Simulation summary

1. Zr2VN2 (110) [C2/m], slab thickness = 12.3 Å: HSE06 hybrid DFT (remark: doubtful: it includes the strain energy of another functional's geometry) E_surf 2.7 J m⁻²
2. Y3ScAg2 (101) [P4/mmm], slab thickness = 13.6 Å: DFT (PBEsol) E_surf 1.3 J m⁻²
3. Ca3Ga2O6 [I4/mmm], (101) surface, 3.7 Å film: PET-OMAD-S (machine-learned potential) E_surf 0.8 J m⁻²
4. ilmenite-type ZnSnO3 (11-20), slab thickness = 5.3 Å: DFT (PBEsol) E_surf 1.2 J m⁻²
5. GaAsO4 (110) [C222_1], slab thickness = 15.0 Å: optPBE-vdW (remark: doubtful: it includes the strain energy of another functional's geometry) E_surf 0.8 J m⁻²
6. LiSrP (11-20) [P-6m2], slab thickness = 6.4 Å: DFT-LDA (remark: doubtful: it includes the strain energy of another functional's geometry) E_surf 1.0 J m⁻²
7. Ni7In3 (100) [C2/m], slab thickness = 13.0 Å: r2SCAN+rVV10 E_surf 1.8 J m⁻²
8. YCo2Ge2 (100) [I4/mmm], slab thickness = 7.8 Å: PET-OMat-S (machine-learned potential) E_surf 1.7 J m⁻²
9. KCdBiCl6 (11-20) [P312], slab thickness = 13.8 Å: r2SCAN meta-GGA E_surf 0.2 J m⁻²
10. Ca2Pd6Sn [P-3m1], (0001) surface, 11.9 Å film: r2SCAN meta-GGA E_surf 1.0 J m⁻²
11. Si2C [I41/amd], (110) surface, 5.7 Å film: non-SCC DFTB (tight binding) E_surf 1.9 J m⁻²
12. Ag4Al [I4/m], (110) surface, 4.5 Å film: HISS (remark: doubtful: it includes the strain energy of another functional's geometry) E_surf 1.1 J m⁻²
13. NiTaO4 (110) [I4_1md], slab thickness = 4.6 Å: PET-OMat-S (machine-learned potential) E_surf 0.9 J m⁻²
14. Fe7Co [Fmmm], (110) surface, 9.9 Å film: PET-OMat-S (machine-learned potential) E_surf 2.4 J m⁻²
15. InAl3As3Sb (11-20) [P3m1], slab thickness = 4.2 Å: PET-OMat-S (machine-learned potential) E_surf 0.4 J m⁻²
16. CaZn2Sb2 (10-11) [P-3m1], slab thickness = 13.6 Å: DFT (PBEsol) E_surf 0.4 J m⁻²
17. La2Pd3Zn6 (10-10) [P-62m], slab thickness = 13.2 Å: DFT (PBEsol) E_surf 1.2 J m⁻²
18. InAl4P5 (100) [I-4], slab thickness = 8.8 Å: r2SCAN+D3(BJ)-ATM E_surf 1.8 J m⁻²
19. SrMgAgSn2 (100) [I-4m2], slab thickness = 11.5 Å: r2SCAN+D3(BJ) E_surf 1.0 J m⁻²
20. Sr2HgGe [Fm-3m], (110) surface, 13.6 Å film: SOGGA (remark: doubtful: it includes the strain energy of another functional's geometry) E_surf 0.7 J m⁻²
21. LuRhSn (10-10) [P-62m], slab thickness = 6.5 Å: DFT (PBEsol) E_surf 1.6 J m⁻²
22. hcp Sn (0001) [P6_3/mmc], slab thickness = 21.3 Å: r2SCAN meta-GGA E_surf 0.4 J m⁻² [expt.: Sn (phase not stated): mean surface energy 0.68 J/m² (at melting point)]
23. Zn2WMoN4 [P-6m2], (11-20) surface, 4.3 Å film: r2SCAN meta-GGA E_surf 2.6 J m⁻²
24. HfNiGe (110) [F-43m], slab thickness = 8.2 Å: r2SCAN meta-GGA E_surf 2.4 J m⁻²
25. TiFeSi [Pnma], (010) surface, 7.7 Å film: r2SCAN meta-GGA (remark: doubtful: it includes the strain energy of another functional's geometry) E_surf 2.6 J m⁻²
26. AuAg2Sn (100) [I-4m2], slab thickness = 4.3 Å: HISS (remark: doubtful: it includes the strain energy of another functional's geometry) E_surf 0.7 J m⁻²
27. Ca2Zn3In [Cm], (010) surface, 4.5 Å film: r2SCAN meta-GGA E_surf 0.9 J m⁻²
28. CaMnSb2 (100) [P4/nmm], slab thickness = 4.3 Å: HISS (remark: not the ground state; doubtful: it includes the strain energy of another functional's geometry) E_surf 0.5 J m⁻²
29. MgZrRuRh (110) [F-43m], slab thickness = 6.7 Å: SevenNet-0 (machine-learned potential) E_surf 1.8 J m⁻²
30. TaW2Mo (010) [Immm], slab thickness = 4.5 Å: vdW-DF3-opt1 (remark: doubtful: it includes the strain energy of another functional's geometry) E_surf 3.3 J m⁻²
31. Sc4Au3Sn (10-10) [R-3m], slab thickness = 5.6 Å: DFT (PBEsol) E_surf 1.2 J m⁻²
32. In2Se [P-3m1], (11-20) surface, 8.1 Å film: DFT (PBEsol) E_surf 0.3 J m⁻²